r2SCAN run on Zr3ON [R-3], (10-10) surface, ending in Zr3ON over Zr3ON finished: work function = 3.36 eV
r²SCAN+rVV10 with HSE06 band edges run on BaMg2Bi2 [P-3m1], interstitial H, in the growth that favours it most finished: formation energy with Fermi level in mid gap = 1.13 eV
r²SCAN+rVV10 with HSE06 band edges run on Bi4Au3Sm3 [I-43d], interstitial bismuth, optimal growth conditions for forming the defect finished: formation energy with Fermi level at valence band top (charge +5) = 1.93 eV, formation energy with Fermi level at valence band top (charge +4) = 2.00 eV, formation energy with Fermi level at valence band top (charge +3) = 1.74 eV, formation energy with Fermi level at valence band top (charge +2) = 2.10 eV, formation energy with Fermi level at valence band top (charge +1) = 2.50 eV, formation energy with Fermi level at valence band top (charge 0) = 3.27 eV
r2SCAN run on Al2Ca3Ge2 [Immm], neutral missing germanium atom, in the germanium-rich limit finished: formation energy = 2.93 eV